DFT results

compound  system  functional  strain-induced change in total energy [meV/atom]  uniaxial stress (tension positive) [GPa]
cubic double perovskite Ba2FeMoO6  +0.75% [111] uniaxial strain  PET-OMat-S (machine-learned potential)  0.409  1.265